Calculations on Ge3Si11 (#119) with evGW0@PBEsol yield a computed E_gap of 0.79 eV.
Calculations on ordered RbCd0.5Zn0.5As (#187) with r2SCAN meta-GGA yield an average volume per atom of 30.6 A^3/atom.
Calculations on Ba2ZnTe2F2 (#115) with DFT (PBEsol) yield an average volume per atom of 25.8 A^3/atom.
With DFT (PBEsol), we obtain for ordered AgIn0.5Ga0.5Te2 (#82) (4 GPa) an average volume per atom of 29.2 A^3/atom.
With DFT (PBEsol), we obtain for ordered NaMgP0.5As0.5 (#99) an enthalpy of formation of -0.62 eV atom⁻¹.
With r²SCAN+D3(BJ), we obtain for CdHg2Se3 (#156) a computed E_gap of 0.00 eV.
Calculations on PdCuIn2 (#164) with r²SCAN+D3(BJ)+SOC yield an average volume per atom of 19.1 A^3/atom.
With DFT (PBEsol), we obtain for Hf6CdAg5 (#35) a DOS within ~0.4 eV of E_F of 0.484 states/eV per atom.
Calculations on ScGe2SbSe2S3 (#8) with DFT (PBEsol) yield an average volume per atom of 22.7 A^3/atom.
Calculations on GaAl2P2Sb (Imm2) with DFT (PBEsol) (remark: doubtful) yield an average high-frequency dielectric constant of 11.12, an average κ_L at 300 K of 21.72 W/(m K), a mean phonon thermal conductivity κ_ph at 300 K, excluding phonon-isotope scattering of 22.10 W/(m K) and a directionally averaged long-wavelength refractive index of 3.336.
With DFT (PBEsol), we obtain for ordered GaP0.25As0.5Sb0.25 (#111) a lowest zone-center optical phonon frequency (negative if imaginary) of 66.46 1/cm, an average κ_L at 300 K of 23.73 W/(m K), a lattice thermal conductivity κ_⊥ (normal to c) at 300 K of 23.02 W/(m K), a κ_L along the c axis at 300 K of 25.16 W/(m K) and a mean phonon thermal conductivity κ_ph at 300 K, excluding phonon-isotope scattering of 24.16 W/(m K).
With DFT (PBEsol), we obtain for LaPt5P (#123) (remark: without LO-TO splitting) an ω_max(Γ) of 322 1/cm.